Calculated properties

* ScCu5 (F-43m): HSE06 hybrid DFT average DOS within approximately ±0.2 eV of the Fermi level 0.450 states/eV per atom
* rhombohedral Al3AgTi2 (R-3m, #166): r2SCAN meta-GGA magnetization M 0.3 Bohr magnetons per atom
* thortveitite (scandium disilicate) (C2/m, #12), +3% (100) biaxial strain: r2SCAN meta-GGA d_max from O to its first coordination shell 1.650 Å, relative change in the (100) interplanar spacing -2.419 %
* cubic Zn3PbSe4 (P-43m, #215), with the lattice vectors of PbZn3S4: HSE06 hybrid DFT (remark: without LO-TO splitting) top zone-centre optical mode 247 cm^-1